Computed values

Compound  Space group  Method  Resistivity times mean free path along worst axis [×10⁻¹⁶ Ω m²]
Ta4Rh5Ir  P-1, triclinic  r²SCAN  19.1